Ca₂SbBr (space group R3̄m, #166) by r2SCAN meta-GGA (remark: doubtful) -> effective mass of electrons 0.34 m₀
SrSiAsP (space group I2₁2₁2₁, #24) by DFT (PBEsol) (remark: doubtful) -> effective mass of electrons 0.39 m₀
Rb₄HClBr₂ (space group P2/m, #10) by r2SCAN meta-GGA (remark: doubtful) -> effective mass of electrons 1.36 m₀
CsRbAu₂Te₂Se₄ (space group C2, #5) by PBEsol+D3(BJ) (remark: doubtful: the gap is so narrow that the bands may be inverted) -> effective mass of electrons 0.16 m₀
Al₄Te₃S (space group Cm, #8) by r2SCAN+D3(BJ) (remark: doubtful) -> effective mass of electrons 0.37 m₀
Sr2YAgTe4 (space group P2/m) by optB88-vdW -> effective mass of electrons 0.39 m₀
HfS2BrCl (space group P1) by DFT-LDA -> effective mass of electrons 2.37 m₀
LaAgSeS (space group P3m1, #156) by DFT (PBEsol) -> effective mass of electrons 0.39 m₀
CsRbLiBi (space group P2₁/m, #11) by r2SCAN+D3(BJ)-ATM -> effective mass of electrons 0.17 m₀
Tl₂SCl₆ (space group Immm, #71) by HLE17 (remark: doubtful) -> effective mass of electrons 0.77 m₀
GaAl₄P₄N (space group P1, #1) by LMBJ (remark: doubtful) -> effective mass of electrons 0.36 m₀
CsRbCdZn₂O₄ (space group Cm, #8) by DFT (PBEsol) -> effective mass of electrons 0.31 m₀
CaGa₂O₄ (calcium gallate) (space group Cmcm, #63) by r2SCAN+D3(BJ)-ATM -> effective mass of electrons 0.29 m₀
KAsS₂ (space group P3̄m1, #164) by r2SCAN meta-GGA -> effective mass of electrons 0.23 m₀
MgBe2Se3 (space group Cc) by r2SCAN meta-GGA -> effective mass of electrons 0.37 m₀
RbCrS₂ (space group R3m, #160) by DFT (PBEsol) -> effective mass of electrons 0.83 m₀
Ag2GaInO4 (space group P-3m1) by r2SCAN meta-GGA -> effective mass of electrons 0.32 m₀
Tl₂ZrBr₆ (space group R3̄, #148) by rVV10 -> effective mass of electrons 1.58 m₀
Rb₄PdPtH₄ (space group Cmmm, #65) by mBEEF -> effective mass of electrons 0.39 m₀
Na2TlSbSe4 (space group I-42m) by r2SCAN meta-GGA (remark: doubtful) -> effective mass of electrons 8.38 m₀
CaTlSbBr2Cl4 (space group C2) by DFT (PBEsol) (remark: doubtful) -> effective mass of electrons 1.11 m₀
Mg₂CdHgTe₄ (space group I4̄, #82) by HISS+SOC -> effective mass of electrons 0.15 m₀
BiVO₄ (bismuth vanadate) (space group C2/m, #12) by r2SCAN meta-GGA -> effective mass of electrons 1.43 m₀
Cd₆SeS₅ (space group P6̄2m, #189) by WC -> effective mass of electrons 0.08 m₀
Al₃Sb₂As (space group Cm, #8) by HSE06 hybrid DFT -> effective mass of electrons 0.14 m₀
Mg₄CdZnS₆ (space group P2/m, #10) by DFT (PBEsol) -> effective mass of electrons 0.30 m₀
K2Li2TiTe4 (space group C222) by r2SCAN meta-GGA (remark: doubtful) -> effective mass of electrons 1.80 m₀
ScInAlN₃ (space group P3m1, #156) by DFT (PBEsol) -> effective mass of electrons 0.52 m₀
CsMgAgTe2 (space group I-4m2) by DFT-LDA -> effective mass of electrons 0.16 m₀
Hg2Zn5S4Se3 (space group R3m) by r2SCAN meta-GGA (remark: doubtful: the gap is so narrow that the bands may be inverted) -> effective mass of electrons 0.10 m₀
SnGe₅Se₅Te (space group P3m1, #156) by OFR2 -> effective mass of electrons 0.27 m₀
CdGe2Cl6 (space group C2/m) by r2SCAN+rVV10+SOC -> effective mass of electrons 0.70 m₀